Computed values

- short-circuited Pt(111)/Hf0.5Zr0.5O2(111)/Pt(111) capacitor with the film in the ferroelectric Pca2_1 phase, 6 cation planes thick, ordered alloy, fcc Pt strained to fit the film, abrupt single-domain model, polarization counted from cubic fluorite, with 1/2 O removed and 1/2 N added for each outermost cation at its top interface, polarized toward the top interface, at the interface that the polarization points toward: r2SCAN+rVV10 (remark: not checked against measurements; an electrode reconstructed) greatest height of the film's O beyond its outermost cations 0.73 Å